Simulation summary

Formula; Case; Theory; Remark; Vertical defect level above the valence band edge of amorphous HfO2, charge state -1 to 0 [eV]; Relaxation energy after the vertical transition from charge -1 to 0 [eV]; ΔQ between the relaxed geometries of charge states 0 and -1 [amu^½ Å]
regular Si atom (as a self-trapping site) near the interface of amorphous HfO2 on amorphous SiO2; layer: amorphous SiO2, distance from interface 1: 2.9 Å, bonded atoms: 4 O; HSE; "one site in one model; one charge is only metastable; this method missed its lab check; includes rebonding"; 1.92; 4.36; 10.9